First-principles data

Q: What does HSE06 hybrid DFT give for monoclinic CrWN2 in Cm (-0.75% biaxial strain in the (001) plane)?
A: The magnetic moment is 0.00 μ_B/atom.

Q: What does r2SCAN+rVV10 give for PtNiF2 in R-3m (+3.6% biaxial strain in the (0001) plane)?
A: The magnetic moment is 0.50 μ_B/atom.